{"compound": "TiMnO4", "space_group": "P2_1/c", "system": "+2% biaxial strain parallel to (001)", "method": "TPSS", "largest local magnetic moment (spin contribution) [μB]": 2.583}
{"compound": "VPtS2Se2", "space_group": "Pm", "method": "r2SCAN+D3(BJ)", "largest local magnetic moment (spin contribution) [μB]": 1.238}